Calculated properties

| Compound | Space group | Case | Theory | Remark | Result |
|---|---|---|---|---|---|
| tetragonal Al$_3$Ni$_4$Zn | P4/mmm | - | PET-OMat-S (machine-learned potential) | - | lowest optical phonon at the zone centre (negative if imaginary) 107.2 cm⁻¹ |
| CuAu-ordered AlGaN$_2$ | - | biaxially strained by -1% in the (001) plane | GGA-PBE | - | energy relative to the unstrained cell 1.923 meV/atom; mean in-plane stress, positive in tension -2.723 GPa |
| rhombohedral AlGa$_4$P$_5$ | R3m | in the In$_4$AlP$_5$ lattice | GGA-PBE | - | mean distance to the nearest neighbour 2.537 Å; mean distance from the Ga site to its 4 nearest neighbours 2.543 Å |
| FePtNi6 | Cmcm | - | GGA-PBE | - | density of states within about 0.4 eV of the Fermi level 1.184 states/eV per atom; spin polarisation near the Fermi level -56.76 %; largest spin moment on one atom 2.938 μB |
| cubic AlF$_6$K$_2$Na | Fm$\bar{3}$m | biaxially strained by -1% in the (111) plane | PBE+D3(BJ) | doubtful | hole mass (harmonic mean over directions) 3.595 m_e |
| γ-TiAl | P4/mmm | at 6 GPa | GGA-PBE | - | volume 15 Å³ per atom |
| tetragonal Fe$_3$Mn | P4/mmm | biaxially strained by -1% in the (110) plane | GGA-PBE | - | calculated band gap 0.0 eV |
| KLaTi2O6 | Amm2 | +3.6% shear strain between [001] and [100] | GGA-PBEsol | - | calculated band gap 2.1 eV |
| trigonal MoN$_2$W | P3m1 | biaxially strained by -1.5% in the (0001) plane | PET-OMat-S (machine-learned potential) | - | energy relative to the unstrained cell 11.24 meV/atom; mean in-plane stress, positive in tension -12.02 GPa |
| monoclinic O$_3$ScY | P2/m | biaxially strained by +1% in the (001) plane | PET-OMAD-S+D3(BJ) (machine-learned potential) | - | volume 12 Å³ per atom |
| trigonal GaIn$_3$N$_4$ | P3m1 | - | GGA-PBEsol | - | volume 14 Å³ per atom |
| w-BN | - | (10$\bar{1}$0) plane strained biaxially by +1.5%, remaining dimensions unchanged | PET-OMat-S (machine-learned potential) | - | energy relative to the unstrained cell 7.975 meV/atom; mean in-plane stress, positive in tension 13.83 GPa |